First-principles data

[GFN1-xTB (tight binding)] Ag4Cl2IBr (Fmm2): energy relative to the I4̄ ordering = 1.355 meV per atom